Simulation summary

r2SCAN+U gives Fe4Ta2O9 in Cc a net magnetic moment of 0.00 μB per atom. DD-RSH-CAM with spin-orbit coupling gives SnIn2ZnP4 in I-4 a theoretical band gap of 1.53 eV.